First-principles data

diamond cubic Si, Na–Pt complex (Na_{i}–Pt_{Si}), M_tot = 1 μ_B at q = +2, M_tot = 0 μ_B at q = +1 by r²SCAN (remark: the spin is unsure; the pair isn't bound at some charges; one charge would lose its carrier to a band; such values missed their lab check) → Franck–Condon shift dFC in charge state +2, from the geometry of charge state +1 0.10 eV, Huang–Rhys factor on the q = +2 potential energy surface, starting from the q = +1 structure 7.4, effective harmonic phonon energy of the q = +2 potential energy curve in the +2/+1 configuration coordinate diagram 13 meV, Franck–Condon shift dFC in charge state +1, from the geometry of charge state +2 0.12 eV, Huang–Rhys factor on the q = +1 potential energy surface, starting from the q = +2 structure 6.5, effective harmonic phonon energy of the q = +1 potential energy curve in the +2/+1 configuration coordinate diagram 19 meV
hexagonal GaN, Os on the Ga site (Os_{Ga}), M_tot = 2 μ_B at q = +3, M_tot = 1 μ_B at q = +2 by HSE06 (remark: such values missed their lab check) → Franck–Condon shift dFC in charge state +3, from the geometry of charge state +2 0.55 eV, Huang–Rhys factor on the q = +3 potential energy surface, starting from the q = +2 structure 13, effective harmonic phonon energy of the q = +3 potential energy curve in the +3/+2 configuration coordinate diagram 34 meV, Franck–Condon shift dFC in charge state +2, from the geometry of charge state +3 0.54 eV, Huang–Rhys factor on the q = +2 potential energy surface, starting from the q = +3 structure 13, effective harmonic phonon energy of the q = +2 potential energy curve in the +3/+2 configuration coordinate diagram 34 meV
monoclinic HfO2, Ru on the Hf site (Ru_{Hf}), net magnetization 1 μB (q = -3), 0 μB (q = -4), metastable geometry for q = -3 by HSE06 (remark: one charge is never the lowest (negative U); a lower electronic state was found; such values missed their lab check) → Franck–Condon shift dFC in charge state -3, from the geometry of charge state -4 1.69 eV, Franck–Condon shift dFC in charge state -4, from the geometry of charge state -3 1.82 eV
4H-SiC, carbon divacancy (V_{C}–V_{C}), C_k–C_k site pair, M(q = -1) = 1 μ_B, M(q = -2) = 0 μ_B by r²SCAN (remark: such values missed their lab check) → Franck–Condon shift dFC in charge state -1, from the geometry of charge state -2 0.41 eV, Huang–Rhys factor on the q = -1 potential energy surface, starting from the q = -2 structure 14, effective harmonic phonon energy of the q = -1 potential energy curve in the -1/-2 configuration coordinate diagram 25 meV, Franck–Condon shift dFC in charge state -2, from the geometry of charge state -1 0.36 eV, Huang–Rhys factor on the q = -2 potential energy surface, starting from the q = -1 structure 9.2, effective harmonic phonon energy of the q = -2 potential energy curve in the -1/-2 configuration coordinate diagram 32 meV
Si2N2O (Cmc21), O vacancy (V_{O}), M_tot = 0 μ_B at q = +2, M_tot = 1 μ_B at q = +1 by DD-r2SCAN (remark: one charge is never the lowest (negative U); such values missed their lab check) → Franck–Condon shift dFC in charge state +2, from the geometry of charge state +1 2.10 eV, Huang–Rhys factor on the q = +2 potential energy surface, starting from the q = +1 structure 66, effective harmonic phonon energy of the q = +2 potential energy curve in the +2/+1 configuration coordinate diagram 29 meV, Franck–Condon shift dFC in charge state +1, from the geometry of charge state +2 2.31 eV, Huang–Rhys factor on the q = +1 potential energy surface, starting from the q = +2 structure 61, effective harmonic phonon energy of the q = +1 potential energy curve in the +2/+1 configuration coordinate diagram 35 meV
diamond-cubic Ge, C–vacancy pair (V_{Ge}–C_{Ge}), M_tot = 2 μ_B at q = -2, M_tot = 1 μ_B at q = -3 by HISS (remark: the spin is unsure; such values missed their lab check) → Franck–Condon shift dFC in charge state -2, from the geometry of charge state -3 0.11 eV, Huang–Rhys factor on the q = -2 potential energy surface, starting from the q = -3 structure 8.9, effective harmonic phonon energy of the q = -2 potential energy curve in the -2/-3 configuration coordinate diagram 13 meV, Franck–Condon shift dFC in charge state -3, from the geometry of charge state -2 0.16 eV, Huang–Rhys factor on the q = -3 potential energy surface, starting from the q = -2 structure 12, effective harmonic phonon energy of the q = -3 potential energy curve in the -2/-3 configuration coordinate diagram 13 meV
monoclinic ZrO2, Si on the Zr site (Si_{Zr}), net magnetization 0 μB (q = 0), 1 μB (q = -1), metastable geometry for q = -1 by DD-r2SCAN (remark: such values missed their lab check) → Franck–Condon shift dFC in charge state 0, from the geometry of charge state -1 0.95 eV, Huang–Rhys factor on the q = 0 potential energy surface, starting from the q = -1 structure 21, effective harmonic phonon energy of the q = 0 potential energy curve in the 0/-1 configuration coordinate diagram 38 meV, effective harmonic phonon energy of the q = -1 potential energy curve in the 0/-1 configuration coordinate diagram 37 meV
α-quartz SiO2 (P3221), interstitial Ag, net spin 1 μB at charge +2 and 0 μB at charge +1 by r²SCAN (remark: one charge would lose its carrier to a band; from an extrapolated curve; such values missed their lab check) → Franck–Condon shift dFC in charge state +2, from the geometry of charge state +1 0.79 eV, Huang–Rhys factor on the q = +2 potential energy surface, starting from the q = +1 structure 21
zinc-blende Ge0.5Si0.5, Ag on the Ge site (Ag_{Ge}) by DD-RSH-CAM (remark: unreliable, as a larger cell changes the relaxation energy greatly) → relaxation energy E_rel (hole capture, initial charge -1) 0.15 eV, average vibrational quantum for hole capture by a center of charge -1 34 meV
ZnGaInO4 (P2/m), Ag on the Ga site (Ag_{Ga}), cation-ordered cell, M = 1 μB at charge -1, M = 0 μB at charge -2 by HISS (remark: such values missed their lab check) → Franck–Condon shift dFC in charge state -1, from the geometry of charge state -2 1.37 eV, Huang–Rhys factor on the q = -1 potential energy surface, starting from the q = -2 structure 36, effective harmonic phonon energy of the q = -1 potential energy curve in the -1/-2 configuration coordinate diagram 34 meV, Franck–Condon shift dFC in charge state -2, from the geometry of charge state -1 1.30 eV, Huang–Rhys factor on the q = -2 potential energy surface, starting from the q = -1 structure 45, effective harmonic phonon energy of the q = -2 potential energy curve in the -1/-2 configuration coordinate diagram 25 meV
beta-Ga2O3 (C2/m), Pt on the Ga site (Pt_{Ga}), Ga sublattice position coordinated by 6 O atoms, mean separation 2.00 Å, total spin magnetization 0 μB (charge state +1), 1 μB (charge state 0) by HISS (remark: such values missed their lab check) → Franck–Condon shift dFC in charge state +1, from the geometry of charge state 0 1.73 eV, Huang–Rhys factor on the q = +1 potential energy surface, starting from the q = 0 structure 30, effective harmonic phonon energy of the q = +1 potential energy curve in the +1/0 configuration coordinate diagram 55 meV, Franck–Condon shift dFC in charge state 0, from the geometry of charge state +1 1.63 eV, Huang–Rhys factor on the q = 0 potential energy surface, starting from the q = +1 structure 35, effective harmonic phonon energy of the q = 0 potential energy curve in the +1/0 configuration coordinate diagram 42 meV
hexagonal La2O3, La vacancy (V_{La}), net magnetization 0 μB (q = -1), 1 μB (q = -2), metastable geometry for q = -2 by HSE06 (remark: a lower electronic state was found; one charge is never the lowest (negative U); such values missed their lab check) → Franck–Condon shift dFC in charge state -1, from the geometry of charge state -2 2.66 eV, Franck–Condon shift dFC in charge state -2, from the geometry of charge state -1 3.36 eV
β-Si3N4 (P63/m), Au on Si's site, net spin 1 μB at charge 0 and 0 μB at charge -1 by HISS (remark: the spin is unsure; such values missed their lab check) → Franck–Condon shift dFC in charge state 0, from the geometry of charge state -1 0.63 eV, Huang–Rhys factor on the q = 0 potential energy surface, starting from the q = -1 structure 15, effective harmonic phonon energy of the q = 0 potential energy curve in the 0/-1 configuration coordinate diagram 31 meV, Franck–Condon shift dFC in charge state -1, from the geometry of charge state 0 0.69 eV, Huang–Rhys factor on the q = -1 potential energy surface, starting from the q = 0 structure 16, effective harmonic phonon energy of the q = -1 potential energy curve in the 0/-1 configuration coordinate diagram 34 meV
ordered Hf0.5Zr0.5O2 (Pc), Ga on the Hf site (Ga_{Hf}), M_tot = 1 μ_B at q = -2, M_tot = 0 μ_B at q = -3 by HISS (remark: one charge is never the lowest (negative U); the same atoms are lower as another defect; such values missed their lab check) → Franck–Condon shift dFC in charge state -2, from the geometry of charge state -3 1.59 eV, Huang–Rhys factor on the q = -2 potential energy surface, starting from the q = -3 structure 35, effective harmonic phonon energy of the q = -2 potential energy curve in the -2/-3 configuration coordinate diagram 41 meV, Franck–Condon shift dFC in charge state -3, from the geometry of charge state -2 1.16 eV, Huang–Rhys factor on the q = -3 potential energy surface, starting from the q = -2 structure 33, effective harmonic phonon energy of the q = -3 potential energy curve in the -2/-3 configuration coordinate diagram 29 meV
corundum (Al2O3), Au interstitial defect (Au_{i}), net magnetization 0 μB (q = +1), 1 μB (q = 0), metastable geometry for q = +1 by r²SCAN (remark: one charge is never the lowest (negative U); such values missed their lab check) → Franck–Condon shift dFC in charge state +1, from the geometry of charge state 0 1.30 eV, Huang–Rhys factor on the q = +1 potential energy surface, starting from the q = 0 structure 41, effective harmonic phonon energy of the q = +1 potential energy curve in the +1/0 configuration coordinate diagram 24 meV, Franck–Condon shift dFC in charge state 0, from the geometry of charge state +1 1.41 eV, Huang–Rhys factor on the q = 0 potential energy surface, starting from the q = +1 structure 40, effective harmonic phonon energy of the q = 0 potential energy curve in the +1/0 configuration coordinate diagram 28 meV
bixbyite In2O3 (Ia-3), vanadium (V, which isn't a vacancy) on In's site, on the In site with 6 O neighbours at a mean 2.19 Å, net spin 0 μB at charge +2 and 1 μB at charge +1 by DD-r2SCAN (remark: such values missed their lab check) → Franck–Condon shift dFC in charge state +2, from the geometry of charge state +1 1.05 eV, Huang–Rhys factor on the q = +2 potential energy surface, starting from the q = +1 structure 26, effective harmonic phonon energy of the q = +2 potential energy curve in the +2/+1 configuration coordinate diagram 37 meV, Franck–Condon shift dFC in charge state +1, from the geometry of charge state +2 1.23 eV, Huang–Rhys factor on the q = +1 potential energy surface, starting from the q = +2 structure 32, effective harmonic phonon energy of the q = +1 potential energy curve in the +2/+1 configuration coordinate diagram 34 meV
zinc-blende InP (F-43m), Fe on the In site (Fe_{In}), M_tot = 5 μ_B at q = 0, M_tot = 4 μ_B at q = -1 by HSE06 (remark: this level is far from its measurements; such values missed their lab check) → Franck–Condon shift dFC in charge state 0, from the geometry of charge state -1 0.12 eV, Huang–Rhys factor on the q = 0 potential energy surface, starting from the q = -1 structure 5.1, effective harmonic phonon energy of the q = 0 potential energy curve in the 0/-1 configuration coordinate diagram 21 meV, Franck–Condon shift dFC in charge state -1, from the geometry of charge state 0 0.12 eV, Huang–Rhys factor on the q = -1 potential energy surface, starting from the q = 0 structure 5.0, effective harmonic phonon energy of the q = -1 potential energy curve in the 0/-1 configuration coordinate diagram 22 meV
ZB GaAs, As vacancy (V_{As}), M_tot = 0 μ_B at q = +1, M_tot = 1 μ_B at q = 0 by DD-r2SCAN (remark: one charge is never the lowest (negative U); such values missed their lab check) → Franck–Condon shift dFC in charge state +1, from the geometry of charge state 0 0.39 eV, Huang–Rhys factor on the q = +1 potential energy surface, starting from the q = 0 structure 32, effective harmonic phonon energy of the q = +1 potential energy curve in the +1/0 configuration coordinate diagram 12 meV, Franck–Condon shift dFC in charge state 0, from the geometry of charge state +1 0.48 eV, Huang–Rhys factor on the q = 0 potential energy surface, starting from the q = +1 structure 38, effective harmonic phonon energy of the q = 0 potential energy curve in the +1/0 configuration coordinate diagram 13 meV
wurtzite AlN (P63mc), vacancy–Y complex (V_{Al}–Y_{Al}), net magnetization 1 μB (q = -2), 0 μB (q = -3), metastable geometry for q = -2 by HSE06 (remark: such values missed their lab check) → Franck–Condon shift dFC in charge state -2, from the geometry of charge state -3 0.69 eV, Huang–Rhys factor on the q = -2 potential energy surface, starting from the q = -3 structure 17, effective harmonic phonon energy of the q = -2 potential energy curve in the -2/-3 configuration coordinate diagram 33 meV, Franck–Condon shift dFC in charge state -3, from the geometry of charge state -2 0.90 eV, Huang–Rhys factor on the q = -3 potential energy surface, starting from the q = -2 structure 19, effective harmonic phonon energy of the q = -3 potential energy curve in the -2/-3 configuration coordinate diagram 41 meV
MgO (Fm-3m), P on O's site, net spin 2 μB at charge +1 and 1 μB at charge 0 by HISS (remark: such values missed their lab check) → Franck–Condon shift dFC in charge state +1, from the geometry of charge state 0 1.12 eV, Huang–Rhys factor on the q = +1 potential energy surface, starting from the q = 0 structure 19, effective harmonic phonon energy of the q = +1 potential energy curve in the +1/0 configuration coordinate diagram 51 meV, Franck–Condon shift dFC in charge state 0, from the geometry of charge state +1 1.17 eV, Huang–Rhys factor on the q = 0 potential energy surface, starting from the q = +1 structure 19, effective harmonic phonon energy of the q = 0 potential energy curve in the +1/0 configuration coordinate diagram 52 meV
wurtzite ZnO, O vacancy (V_{O}), M_tot = 0 μ_B at q = +2, M_tot = 1 μ_B at q = +1 by HISS (remark: one charge is never the lowest (negative U); from an extrapolated curve; such values missed their lab check) → Franck–Condon shift dFC in charge state +1, from the geometry of charge state +2 1.01 eV, Huang–Rhys factor on the q = +1 potential energy surface, starting from the q = +2 structure 51